Simulation summary

compound & case & method & remark & E$_{TS}$ − E$_{IS}$, with the adsorbed reactant as initial state [eV] \\
\hline
the reaction O2* → 2 O* on Rh(211) precovered with 5.6 Cl per nm² & 1.07 nm² cell & optB88-vdW//rev-vdW-DF2 & the same calculation in rev-vdW-DF2 missed its lab check on clean surfaces' barriers; an adsorbed state may be short-lived; the saddle is mainly another motion than the bond's breaking & 0.16 \\
reaction Ir(EtCp)(chd)* → Ir(cyclo[C(CHCH3)CHCHCHCH])(chd)* + H* on Ir(211) precovered with 7.7 O per nm² & 1.82 nm² cell, chd: 1,3-cyclohexadiene & RPBE//rev-vdW-DF2 & an adsorbate's ring lies on the surface, and has nearly left its metal; DFT didn't follow the whole path; the reactant is unbound in this method, so this means little & 0.55 \\